Calculated properties

binary-encounter-Bethe (BEB) theory on G0W0 levels//ωB97X-D3(BJ) gives gaseous TaH2 (name: tantalum dihydride) (remark: not checked against measurements; a ground state's spin is unsure) a total electron ionization cross section at 8 eV of 0.123 Å², a total electron ionization cross section at 10 eV of 0.856 Å², a total electron ionization cross section at 12 eV of 1.83 Å², a total electron ionization cross section at 15 eV of 3.45 Å², a total electron ionization cross section at 20 eV of 5.35 Å² and a total electron ionization cross section at 30 eV of 7.18 Å².
binary-encounter-Bethe (BEB) theory on Hartree-Fock orbitals with an ωB97M-V threshold predicts that gaseous Hf(NMe2)3(O2CH) (name: tris(dimethylamido)(formato)hafnium) (remark: not checked against measurements) has a total electron ionization cross section at 8 eV of 0.0522 Å², a total electron ionization cross section at 10 eV of 0.660 Å², a total electron ionization cross section at 12 eV of 1.62 Å², a total electron ionization cross section at 15 eV of 3.95 Å², a total electron ionization cross section at 20 eV of 10.1 Å² and a total electron ionization cross section at 30 eV of 20.0 Å².
binary-encounter-Bethe (BEB) theory on G0W0 levels//ωB97X-D3(BJ) predicts that gaseous HfCp2(NH2)2 (name: diamidobis(cyclopentadienyl)hafnium) (remark: not checked against measurements) has a total electron ionization cross section at 8 eV of 0.0740 Å², a total electron ionization cross section at 10 eV of 1.34 Å², a total electron ionization cross section at 12 eV of 3.50 Å², a total electron ionization cross section at 15 eV of 7.66 Å², a total electron ionization cross section at 20 eV of 15.3 Å² and a total electron ionization cross section at 30 eV of 25.9 Å².
binary-encounter-Bethe (BEB) theory on G0W0 levels//ωB97X-D3(BJ) predicts that gaseous C5Me5 (name: pentamethylcyclopentadienyl radical) (remark: not checked against measurements) has a total electron ionization cross section at 8 eV of 0.257 Å², a total electron ionization cross section at 10 eV of 1.07 Å², a total electron ionization cross section at 12 eV of 1.98 Å², a total electron ionization cross section at 15 eV of 4.57 Å², a total electron ionization cross section at 20 eV of 10.7 Å² and a total electron ionization cross section at 30 eV of 19.4 Å².